- bixbyite In2O3 [Ia-3], interstitial Li, charge +1: DFT (PBEsol) lithium–oxygen distance for the 2 closest oxygen neighbors 1.83 Å, longitudinal force constant ΦL(Li–O) for the 2 O atoms nearest to Li 4.3 eV/Å², lithium–oxygen separation for the 3rd to 4th closest neighbouring oxygen atoms 2.07 Å, Li–O bond-stretching force constant k (3rd–4th closest O atoms) 0.3 eV/Å², nearest-neighbor Li–In distance 2.54 Å, k_stretch(Li–In) for the nearest In 3.3 eV/Å²